DFT results

At the transition-state theory on optB88-vdW//r2SCAN+rVV10 level, the reaction C6H6N* + H2 → aniline + H* at a full inhibitor layer of aniline (bound by aniline → C6H6N* + ½ H2; 2.0 per nm²) on clean (110) facet of W (1.48 nm² cell, gas at 10 Pa) (remark: r2SCAN+rVV10 missed its lab check on layers' densities and losses; a barrierless path may exist; the saddle covers only part of the step) shows a base-10 logarithm of the reverse rate coefficient in s⁻¹ at 250 °C of 6.3 and a log10 of the reaction probability per impingement at T = 250 °C of -13.2.
According to transition-state theory on rev-vdW-DF2//r2SCAN+rVV10, the reaction O-H* + Ru(EtCp)2 → O-Ru(EtCp)* + EtCpH (Ru(EtCp)2 = bis(ethylcyclopentadienyl)ruthenium) at a full inhibitor layer of butanethiol (bound by BuSH + OH* → C4H9S* + H2O; 3.0 per nm²), less one molecule per cell, on hydroxylated monoclinic ZrO2(-111) facet bearing 4.5 bridging OH groups per square nanometer (1.33 nm² cell, gas at 10 Pa) (remark: not checked against measurements; from a constrained structure, not a true saddle; other bonds change too; with estimated vibrations) has a base-10 logarithm of the reverse rate coefficient in s⁻¹ at 250 °C of 10.6.